Relaxed structures from a DFT study of Ni(PF3)2 adsorbed on Al-terminated Ni2Al3(10-11)

They can include metastable forms and reference structures, such as a clean host or a free molecule. Learned potentials proposed many of the starting structures, and made any amorphous part.

A slab (Al60F6Ni31P2), relaxed in rev-vdW-DF2 with the first 50 atoms held:
99
Lattice="11.7163 0 0 -5.5533 10.3166 0 0 0 25" pbc="T T F"
Al 5.361 1.13 6
Al 1.908 3.193 6
Al -1.546 5.256 6
Al 6.716 7.32 6
Al 3.262 9.383 6
Al 2.685 0.572 6.107
Al 8.154 1.882 6.054
Al -0.769 2.635 6.107
Al 4.7 3.946 6.054
Al 7.493 4.698 6.107
Al 1.246 6.009 6.054
Al 4.039 6.762 6.107
Al -2.208 8.072 6.054
Al 0.585 8.825 6.107
Al 6.055 10.136 6.054
Ni 9.837 0.777 7.418
Ni 6.383 2.841 7.418
Ni 2.929 4.904 7.418
Ni -0.524 6.967 7.418
Ni -3.978 9.031 7.418
Ni 7.162 0.221 7.528
Ni 3.708 2.284 7.528
Ni 0.254 4.348 7.528
Ni -3.2 6.411 7.528
Ni 5.063 8.474 7.528
Al 2.598 0.427 8.839
Al -0.856 2.49 8.839
Al 7.407 4.553 8.839
Al 3.953 6.617 8.839
Al 0.499 8.68 8.839
Al 5.391 1.179 8.892
Al 8.184 1.932 8.946
Al 1.937 3.243 8.892
Al 4.73 3.995 8.946
Al -1.517 5.306 8.892
Al 1.276 6.059 8.946
Al 6.746 7.369 8.892
Al -2.178 8.122 8.946
Al 3.292 9.433 8.892
Al 6.085 10.185 8.946
Ni 7.074 0.074 10.257
Ni 3.62 2.138 10.257
Ni 0.166 4.201 10.257
Ni -3.287 6.264 10.257
Ni 4.975 8.328 10.257
Ni 0.945 1.582 10.366
Ni 9.207 3.645 10.366
Ni 5.753 5.708 10.366
Ni 2.299 7.771 10.366
Ni -1.155 9.835 10.366
Al 8.098 1.791 11.634
Al 4.652 3.861 11.643
Al 1.183 5.934 11.64
Al 6.011 10.047 11.63
Al 2.613 0.451 11.702
Al -0.845 2.497 11.688
Al 7.436 4.595 11.742
Al 3.958 6.627 11.7
Al -2.269 7.974 11.681
Al 0.506 8.693 11.709
Al 5.412 1.215 11.768
Al 1.96 3.291 11.763
Al -1.498 5.335 11.806
Al 6.762 7.406 11.799
Al 3.317 9.467 11.766
Ni 9.102 3.438 13.146
Ni 0.829 1.414 13.177
Ni 5.664 5.519 13.19
Ni 2.2 7.58 13.208
Ni -3.924 9.138 13.217
Ni -1.267 9.657 13.22
Ni 9.896 0.845 13.255
Ni 6.425 2.911 13.275
Ni 2.961 4.999 13.278
Ni -0.5 7.063 13.258
Al 8.012 1.614 14.417
Al -0.744 2.716 14.435
Al 4.538 3.7 14.422
Al 1.028 5.735 14.408
Al 4.129 6.837 14.44
Al 5.914 9.849 14.404
Al 2.695 0.633 14.465
Al 5.345 1.112 14.472
Al 1.892 3.179 14.463
Al 7.518 4.638 14.547
Al 6.78 7.296 14.539
Al 0.62 8.867 14.462
Al 3.255 9.364 14.467
Al -1.627 5.251 14.551
Al -2.346 7.921 14.557
Ni -3.29 6.266 16.068
F 5.488 5.216 17.058
F -0.337 7.199 17.137
P 6.897 5.899 17.417
P -1.796 6.627 17.459
F 6.287 7.089 18.275
F -1.307 5.436 18.388
F 7.227 4.95 18.648
F -2.12 7.644 18.636

A slab (Al60F6Ni31P2), relaxed in rev-vdW-DF2 with the first 50 atoms held:
99
Lattice="11.7163 0 0 -5.5533 10.3166 0 0 0 25" pbc="T T F"
Al 5.361 1.13 6
Al 1.908 3.193 6
Al -1.546 5.256 6
Al 6.716 7.32 6
Al 3.262 9.383 6
Al 2.685 0.572 6.107
Al 8.154 1.882 6.054
Al -0.769 2.635 6.107
Al 4.7 3.946 6.054
Al 7.493 4.698 6.107
Al 1.246 6.009 6.054
Al 4.039 6.762 6.107
Al -2.208 8.072 6.054
Al 0.585 8.825 6.107
Al 6.055 10.136 6.054
Ni 9.837 0.777 7.418
Ni 6.383 2.841 7.418
Ni 2.929 4.904 7.418
Ni -0.524 6.967 7.418
Ni -3.978 9.031 7.418
Ni 7.162 0.221 7.528
Ni 3.708 2.284 7.528
Ni 0.254 4.348 7.528
Ni -3.2 6.411 7.528
Ni 5.063 8.474 7.528
Al 2.598 0.427 8.839
Al -0.856 2.49 8.839
Al 7.407 4.553 8.839
Al 3.953 6.617 8.839
Al 0.499 8.68 8.839
Al 5.391 1.179 8.892
Al 8.184 1.932 8.946
Al 1.937 3.243 8.892
Al 4.73 3.995 8.946
Al -1.517 5.306 8.892
Al 1.276 6.059 8.946
Al 6.746 7.369 8.892
Al -2.178 8.122 8.946
Al 3.292 9.433 8.892
Al 6.085 10.185 8.946
Ni 7.074 0.074 10.257
Ni 3.62 2.138 10.257
Ni 0.166 4.201 10.257
Ni -3.287 6.264 10.257
Ni 4.975 8.328 10.257
Ni 0.945 1.582 10.366
Ni 9.207 3.645 10.366
Ni 5.753 5.708 10.366
Ni 2.299 7.771 10.366
Ni -1.155 9.835 10.366
Al 8.118 1.791 11.64
Al 4.648 3.863 11.643
Al 1.193 5.916 11.634
Al -2.264 7.992 11.63
Al 2.613 0.451 11.702
Al -0.848 2.503 11.709
Al 7.413 4.562 11.7
Al 3.976 6.663 11.743
Al 0.5 8.693 11.688
Al 5.998 10.034 11.682
Al 5.423 1.222 11.764
Al 1.959 3.278 11.768
Al -1.499 5.345 11.766
Al 6.771 7.402 11.797
Al 3.308 9.463 11.804
Ni 2.167 7.58 13.146
Ni 0.842 1.398 13.22
Ni 9.085 3.467 13.208
Ni 5.628 5.54 13.19
Ni -3.91 9.129 13.217
Ni -1.247 9.653 13.177
Ni 9.91 0.844 13.258
Ni 6.453 2.913 13.278
Ni 2.971 4.974 13.275
Ni -0.493 7.051 13.255
Al 8.017 1.559 14.408
Al 4.561 3.686 14.422
Al 7.517 4.814 14.44
Al 1.077 5.756 14.417
Al -2.394 7.812 14.404
Al 0.646 8.886 14.435
Al 2.734 0.61 14.465
Al 5.356 1.109 14.463
Al -0.749 2.685 14.463
Al 1.899 3.171 14.471
Al -1.559 5.241 14.467
Al 6.662 7.367 14.536
Al 3.299 9.308 14.546
Al 3.973 6.751 14.551
Al 5.989 9.946 14.563
Ni 4.977 8.327 16.068
F 9.939 1.048 17.143
F 5.458 5.247 17.066
P 5.401 6.812 17.418
P 4.55 9.804 17.459
F 6.753 6.841 18.253
F 3.237 9.673 18.342
F 4.43 6.663 18.666
F 5.56 9.982 18.672

A slab (Al60F6Ni31P2), relaxed in rev-vdW-DF2 with the first 50 atoms held:
99
Lattice="11.7163 0 0 -5.5533 10.3166 0 0 0 25" pbc="T T F"
Al 5.361 1.13 6
Al 1.908 3.193 6
Al -1.546 5.256 6
Al 6.716 7.32 6
Al 3.262 9.383 6
Al 2.685 0.572 6.107
Al 8.154 1.882 6.054
Al -0.769 2.635 6.107
Al 4.7 3.946 6.054
Al 7.493 4.698 6.107
Al 1.246 6.009 6.054
Al 4.039 6.762 6.107
Al -2.208 8.072 6.054
Al 0.585 8.825 6.107
Al 6.055 10.136 6.054
Ni 9.837 0.777 7.418
Ni 6.383 2.841 7.418
Ni 2.929 4.904 7.418
Ni -0.524 6.967 7.418
Ni -3.978 9.031 7.418
Ni 7.162 0.221 7.528
Ni 3.708 2.284 7.528
Ni 0.254 4.348 7.528
Ni -3.2 6.411 7.528
Ni 5.063 8.474 7.528
Al 2.598 0.427 8.839
Al -0.856 2.49 8.839
Al 7.407 4.553 8.839
Al 3.953 6.617 8.839
Al 0.499 8.68 8.839
Al 5.391 1.179 8.892
Al 8.184 1.932 8.946
Al 1.937 3.243 8.892
Al 4.73 3.995 8.946
Al -1.517 5.306 8.892
Al 1.276 6.059 8.946
Al 6.746 7.369 8.892
Al -2.178 8.122 8.946
Al 3.292 9.433 8.892
Al 6.085 10.185 8.946
Ni 7.074 0.074 10.257
Ni 3.62 2.138 10.257
Ni 0.166 4.201 10.257
Ni -3.287 6.264 10.257
Ni 4.975 8.328 10.257
Ni 0.945 1.582 10.366
Ni 9.207 3.645 10.366
Ni 5.753 5.708 10.366
Ni 2.299 7.771 10.366
Ni -1.155 9.835 10.366
Al 8.106 1.797 11.643
Al 4.637 3.871 11.64
Al -2.251 7.984 11.63
Al 5.998 10.044 11.634
Al 2.609 0.434 11.688
Al -0.826 2.533 11.743
Al 7.412 4.563 11.7
Al 1.185 5.91 11.682
Al 3.96 6.63 11.709
Al 0.513 8.704 11.702
Al 5.413 1.228 11.764
Al 1.956 3.272 11.805
Al -1.5 5.343 11.798
Al 6.771 7.404 11.766
Al 3.313 9.469 11.768
Ni 0.839 1.374 13.146
Ni 9.118 3.455 13.19
Ni 5.654 5.516 13.208
Ni -0.47 7.074 13.217
Ni 2.187 7.594 13.22
Ni -1.271 9.667 13.177
Ni 9.879 0.847 13.275
Ni 6.415 2.936 13.278
Ni 2.954 5 13.258
Ni -3.919 9.098 13.255
Al 2.71 0.653 14.435
Al 7.992 1.637 14.422
Al 4.481 3.671 14.408
Al 7.584 4.774 14.439
Al -2.348 7.784 14.404
Al 5.912 9.867 14.417
Al 5.346 1.115 14.463
Al 1.825 3.189 14.548
Al -1.48 5.232 14.536
Al 4.074 6.804 14.463
Al 6.708 7.301 14.467
Al 0.596 8.886 14.465
Al 3.246 9.365 14.472
Al -0.747 2.572 14.55
Al 1.11 5.861 14.561
Ni 0.165 4.203 16.068
F 8.938 3.172 17.063
F 3.124 5.114 17.14
P -1.369 3.854 17.418
P 1.664 4.542 17.459
F -1.977 5.055 18.262
F 2.152 3.339 18.373
F 1.346 5.546 18.649
F -1.043 2.918 18.659

A slab (Al60F6Ni31P2), relaxed in rev-vdW-DF2 with the first 50 atoms held:
99
Lattice="11.7163 0 0 -5.5533 10.3166 0 0 0 25" pbc="T T F"
Al 5.361 1.13 6
Al 1.908 3.193 6
Al -1.546 5.256 6
Al 6.716 7.32 6
Al 3.262 9.383 6
Al 2.685 0.572 6.107
Al 8.154 1.882 6.054
Al -0.769 2.635 6.107
Al 4.7 3.946 6.054
Al 7.493 4.698 6.107
Al 1.246 6.009 6.054
Al 4.039 6.762 6.107
Al -2.208 8.072 6.054
Al 0.585 8.825 6.107
Al 6.055 10.136 6.054
Ni 9.837 0.777 7.418
Ni 6.383 2.841 7.418
Ni 2.929 4.904 7.418
Ni -0.524 6.967 7.418
Ni -3.978 9.031 7.418
Ni 7.162 0.221 7.528
Ni 3.708 2.284 7.528
Ni 0.254 4.348 7.528
Ni -3.2 6.411 7.528
Ni 5.063 8.474 7.528
Al 2.598 0.427 8.839
Al -0.856 2.49 8.839
Al 7.407 4.553 8.839
Al 3.953 6.617 8.839
Al 0.499 8.68 8.839
Al 5.391 1.179 8.892
Al 8.184 1.932 8.946
Al 1.937 3.243 8.892
Al 4.73 3.995 8.946
Al -1.517 5.306 8.892
Al 1.276 6.059 8.946
Al 6.746 7.369 8.892
Al -2.178 8.122 8.946
Al 3.292 9.433 8.892
Al 6.085 10.185 8.946
Ni 7.074 0.074 10.257
Ni 3.62 2.138 10.257
Ni 0.166 4.201 10.257
Ni -3.287 6.264 10.257
Ni 4.975 8.328 10.257
Ni 0.945 1.582 10.366
Ni 9.207 3.645 10.366
Ni 5.753 5.708 10.366
Ni 2.299 7.771 10.366
Ni -1.155 9.835 10.366
Al 8.118 1.79 11.64
Al 4.649 3.862 11.643
Al 1.192 5.916 11.634
Al -2.265 7.992 11.629
Al 2.612 0.451 11.702
Al -0.848 2.502 11.709
Al 7.413 4.562 11.7
Al 3.974 6.66 11.738
Al 0.5 8.693 11.688
Al 5.998 10.035 11.678
Al 5.423 1.222 11.763
Al 1.959 3.278 11.768
Al -1.499 5.345 11.766
Al 6.769 7.4 11.803
Al 3.308 9.461 11.81
Ni 2.166 7.581 13.146
Ni 0.841 1.397 13.221
Ni 9.086 3.467 13.207
Ni 5.63 5.54 13.189
Ni -3.909 9.127 13.217
Ni -1.247 9.654 13.176
Ni 9.908 0.844 13.258
Ni 6.451 2.913 13.277
Ni 2.972 4.974 13.275
Ni -0.492 7.051 13.255
Al 8.016 1.563 14.409
Al 4.561 3.687 14.422
Al 7.517 4.809 14.441
Al 1.078 5.756 14.417
Al -2.39 7.814 14.405
Al 0.643 8.884 14.436
Al 2.733 0.609 14.465
Al 5.356 1.109 14.462
Al -0.748 2.686 14.461
Al 1.9 3.17 14.472
Al -1.56 5.241 14.466
Al 3.978 6.762 14.534
Al 6.672 7.359 14.55
Al 5.983 9.933 14.546
Al 3.288 9.314 14.562
Ni 4.977 8.325 16.068
F 5.413 5.227 17.04
F 9.992 1.059 17.13
P 5.304 6.785 17.414
P 4.658 9.825 17.461
F 6.582 6.816 18.357
F 3.434 9.692 18.462
F 4.236 6.596 18.575
F 5.771 10.046 18.573

A slab (Al60F6Ni31P2), relaxed in rev-vdW-DF2 with the first 50 atoms held:
99
Lattice="11.7163 0 0 -5.5533 10.3166 0 0 0 25" pbc="T T F"
Al 5.361 1.13 6
Al 1.908 3.193 6
Al -1.546 5.256 6
Al 6.716 7.32 6
Al 3.262 9.383 6
Al 2.685 0.572 6.107
Al 8.154 1.882 6.054
Al -0.769 2.635 6.107
Al 4.7 3.946 6.054
Al 7.493 4.698 6.107
Al 1.246 6.009 6.054
Al 4.039 6.762 6.107
Al -2.208 8.072 6.054
Al 0.585 8.825 6.107
Al 6.055 10.136 6.054
Ni 9.837 0.777 7.418
Ni 6.383 2.841 7.418
Ni 2.929 4.904 7.418
Ni -0.524 6.967 7.418
Ni -3.978 9.031 7.418
Ni 7.162 0.221 7.528
Ni 3.708 2.284 7.528
Ni 0.254 4.348 7.528
Ni -3.2 6.411 7.528
Ni 5.063 8.474 7.528
Al 2.598 0.427 8.839
Al -0.856 2.49 8.839
Al 7.407 4.553 8.839
Al 3.953 6.617 8.839
Al 0.499 8.68 8.839
Al 5.391 1.179 8.892
Al 8.184 1.932 8.946
Al 1.937 3.243 8.892
Al 4.73 3.995 8.946
Al -1.517 5.306 8.892
Al 1.276 6.059 8.946
Al 6.746 7.369 8.892
Al -2.178 8.122 8.946
Al 3.292 9.433 8.892
Al 6.085 10.185 8.946
Ni 7.074 0.074 10.257
Ni 3.62 2.138 10.257
Ni 0.166 4.201 10.257
Ni -3.287 6.264 10.257
Ni 4.975 8.328 10.257
Ni 0.945 1.582 10.366
Ni 9.207 3.645 10.366
Ni 5.753 5.708 10.366
Ni 2.299 7.771 10.366
Ni -1.155 9.835 10.366
Al 8.118 1.791 11.64
Al 4.648 3.863 11.643
Al 1.193 5.916 11.634
Al -2.264 7.992 11.63
Al 2.613 0.451 11.702
Al -0.848 2.503 11.709
Al 7.413 4.562 11.7
Al 3.976 6.663 11.742
Al 0.5 8.693 11.688
Al 5.998 10.035 11.681
Al 5.423 1.222 11.764
Al 1.959 3.278 11.768
Al -1.499 5.345 11.766
Al 6.771 7.402 11.798
Al 3.308 9.463 11.805
Ni 2.167 7.58 13.146
Ni 0.842 1.398 13.22
Ni 9.085 3.467 13.208
Ni 5.629 5.54 13.19
Ni -3.91 9.129 13.217
Ni -1.247 9.653 13.177
Ni 9.91 0.844 13.258
Ni 6.452 2.913 13.278
Ni 2.971 4.974 13.275
Ni -0.493 7.051 13.255
Al 8.016 1.56 14.408
Al 4.561 3.686 14.422
Al 7.517 4.814 14.439
Al 1.077 5.756 14.417
Al -2.394 7.812 14.404
Al 0.646 8.886 14.435
Al 2.734 0.61 14.465
Al 5.356 1.109 14.463
Al -0.748 2.685 14.463
Al 1.899 3.171 14.472
Al -1.559 5.241 14.467
Al 3.973 6.752 14.55
Al 6.663 7.367 14.537
Al 3.297 9.309 14.549
Al 5.989 9.945 14.561
Ni 4.978 8.327 16.069
F 9.935 1.048 17.14
F 5.463 5.246 17.063
P 5.396 6.81 17.418
P 4.569 9.808 17.46
F 6.741 6.844 18.264
F 3.279 9.67 18.375
F 5.606 10.003 18.648
F 4.416 6.653 18.658
